Simulation summary

formula  symmetry  theory  E$_{f}$ [eV/atom]  experiment
tetragonal lithium metaniobate  P4/mbm  MACE-MPA-0 (machine-learned potential)  -2.53  LiNbO3 (R3c): formation enthalpy = -1338 kJ/mol, or -2.774 eV/atom